Calculations on tetragonal Sc2GaAlN4 (P4/mmm) with PET-MAD-S 1.6 (machine-learned potential) yield a ΔE_f of -1.41 eV per atom.

With PET-OMat-S (machine-learned potential), we obtain for cubic TiTaMo2 (F-43m) a ΔE_f of -0.06 eV per atom.

With LAK, we obtain for orthorhombic Ca2NiP (Amm2) (remark: doubtful: it includes the strain energy of another functional's geometry) a ΔE_f of -0.66 eV per atom.

Calculations on tetragonal La3ZnIn2 (P4/mmm) with WC yield a ΔE_f of -0.43 eV per atom.

With SevenNet-0 (machine-learned potential), we obtain for cubic LiCa4P3N6 (Im-3m) a ΔE_f of -0.70 eV per atom.

With DFT-LDA, we obtain for cubic IrRhCuSi (F-43m) a ΔE_f of -0.48 eV per atom.

With AM05, we obtain for LaCo2Ga (R-3m) a ΔE_f of -0.30 eV per atom.

With r2SCAN meta-GGA, we obtain for rhombohedral KYSeTe (R3m) a ΔE_f of -1.86 eV per atom.